Calculated properties

[r²SCAN+rVV10] Ge1 N2 Sr1 [R-3m, rhombohedral]: enthalpy of formation = -0.31 eV per atom
[r²SCAN+rVV10] LiCl₃·2H₂O [P2/m, monoclinic]: enthalpy of formation = -1.08 eV per atom